According to DLPNO-CCSD(T)/CBS//B3LYP-D4 plus ωB97M-V/SMD solvation, the aqueous cleavage of the Si-Br bond of Si(SiH3)3-Br (a cluster model of silicon after a halogen's etch) by acid hydrolysis with H3O⁺ (3 further explicit waters, etchant at 1 mol/L, associative path) (remark: this method missed its lab check; probably too high, as the hydronium must stay beside the bond) has a free energy ΔG of the reaction intermediate referenced to infinitely separated reactants (adduct, 25 °C) of 70.0 kJ/mol and a Gibbs energy ΔG of the post-reactive complex relative to the reactants at infinite separation (25 °C) of 71.9 kJ/mol.
At the LC-ωPBE-D3(BJ)/SMD//B3LYP-D4 level, the aqueous-phase H2SO5 oxidation of the Si(SiH3)F2-SiH3 cluster model of Si at its Si-Si bond (3 extra explicit H2O, preassociated etchant at 1 mol/L, multistep oxidation) (remark: this method missed its lab check) shows a free energy ΔG of the reaction intermediate referenced to infinitely separated reactants (adduct, 25 °C) of 60.7 kJ/mol, a ΔG(25 °C) for separated reactants → TS2 (Si–Si and O–O cleavage with Si–O formation and H transfer) of 89.6 kJ/mol and a Gibbs energy ΔG of the post-reactive complex relative to the reactants at infinite separation (25 °C) of -522.6 kJ/mol.
At the ωB97M-V/SMD//B3LYP-D4 level, NH3-assisted hydrolysis of the Ga–As bond in the GaAs cluster model Ga(OH)2(H2O)-AsH2 in aqueous solution (with 3 extra water molecules treated explicitly, 1 mol L⁻¹ etchant, via hydrolysis) (remark: this method missed its lab check; a structure keeps a stray imaginary mode; includes the metal's uptake of water; the metal may hold too few waters) shows a Gibbs free energy of the intermediate (bond intact, no new ligand other than water on the metal) relative to the separated reactants at 25 °C of 40.2 kJ/mol.
At the LC-ωPBE-D3(BJ)/SMD//B3LYP-D4 level, Si–Si bond cleavage in SiH(SiH3)(OH)-SiH3 (a cluster model of silicon) via acid hydrolysis with aqueous H3O⁺ (extra explicit waters: 3, etchant: 1 M, mechanism: associative) (remark: this method missed its lab check; a structure keeps a stray imaginary mode; probably too high, as the hydronium must stay beside the bond) shows a free energy ΔG of the reaction intermediate referenced to infinitely separated reactants (adduct, 25 °C) of 44.1 kJ/mol.
At the ωB97M-V/SMD//B3LYP-D4 level, H3PO4-assisted hydrolysis of the Si–Ge bond in the SiGe cluster model SiH2(GeH3)-GeH3 in aqueous solution (3 additional explicit water molecules, 1 M etchant, direct pathway without adduct formation) (remark: this method missed its lab check; a structure keeps a stray imaginary mode) shows a Gibbs free energy of the intermediate (bond cleaved, new group on the central atom) relative to the separated reactants at 25 °C of 128.0 kJ/mol.
At the ωB97M-V/C-PCM//B3LYP-D4 level, the aqueous cleavage of the Si-Si bond of SiH-Si at a corner of a ten-atom cage cut from silicon and capped with H, as on a (111) face (a cluster model of silicon) by HF (3 further explicit waters, etchant at 1 mol/L, associative path) (remark: this method missed its lab check; a structure keeps a stray imaginary mode) shows a free energy ΔG of the reaction intermediate referenced to infinitely separated reactants (adduct, 25 °C) of 100.9 kJ/mol.
According to ωB97M-V/SMD//B3LYP-D4, the reaction of H3O⁺(aq) with the low-k SiOCH model cluster Si(CH3)2F-OSiH3 that hydrolyzes the Si–O bond (extra explicit waters: 3, etchant: 1 M, mechanism: associative) (remark: this method missed its lab check; a structure keeps a stray imaginary mode; probably too high, as the hydronium must stay beside the bond) has a free energy ΔG of the reaction intermediate referenced to infinitely separated reactants (adduct, 25 °C) of 80.0 kJ/mol and a G(TS2) − G(separated reactants) for the Si–O bond-breaking step at 25 °C of 80.6 kJ/mol.
At the ωB97M-V/SMD//B3LYP-D4 level, the aqueous cleavage of the Si-C bond of Si(OSiH3)3-CH3 (a cluster model of a low-k organosilicate) by water (3 further explicit waters, in pure water, associative path) (remark: this method missed its lab check; a structure keeps a stray imaginary mode) shows a free energy ΔG of the reaction intermediate referenced to infinitely separated reactants (adduct, 25 °C) of 102.6 kJ/mol.
At the ωB97M-V/C-PCM//B3LYP-D4 level, the reaction of HCl with Si(OH)3–OSiH3 (model compound for SiO2) that cleaves the Si–O linkage in aqueous solution (3 more waters included explicitly, 1 mol dm⁻³ etchant with its components already associated, proceeds associatively) (remark: this method missed its lab check; a structure keeps a stray imaginary mode) shows a free energy ΔG of the reaction intermediate referenced to infinitely separated reactants (adduct, 25 °C) of 75.2 kJ/mol.
At the LC-ωPBE-D3(BJ)/SMD//B3LYP-D4 level, the Ge-Si bond-breaking step in wet etching of SiGe (modeled by the Ge(SiH3)2F-SiH3 cluster) by liquid water (extra explicit H2O: 3, medium: pure water, mechanism: associative) (remark: this method missed its lab check; a structure keeps a stray imaginary mode) shows a free energy ΔG of the reaction intermediate referenced to infinitely separated reactants (adduct, 25 °C) of 13.6 kJ/mol.